| Crystal | Space group | Method | Remark | Enthalpy of mixing ΔH_mix from the R-3m end members AgGaO₂ and LiGaO₂ [meV atom⁻¹] |
|---|---|---|---|---|
| LiAg₂Ga₃O₆ | C2/m | HSE | doubtful: the cell and its end members may not have kept one structure | 75.98 |